Simulation summary

Compound  System  Method  Remark  A_iso(¹¹⁵In) [MHz]  ¹¹⁵In dipolar hyperfine coupling T (A∥ = A_iso + 2T) [MHz]
cubic indium oxide  Ir replacing In (IrIn), charge +3, spin 3/2, on the In site with 6 O at a mean 2.18 Å, about S6 symmetry, nucleus: In with 6 O at 2.12 to 2.29 Å, 6.11 Å from the atom with the most spin, mean of 6 alike  PBEsol on HSE06 geometries  the isotropic part lacks core polarization  -2.46  0.23
indium phosphide  antisite In on the P sublattice (InP), charge +2, spin 1, about C3v symmetry, nucleus: In with 4 P at 2.54 to 2.57 Å, 6.49 Å from the atom with the most spin, mean of 6 alike  DD-PBE0 on HSE06 geometries  the ground state is unsure; the isotropic part lacks core polarization  21.6  3.39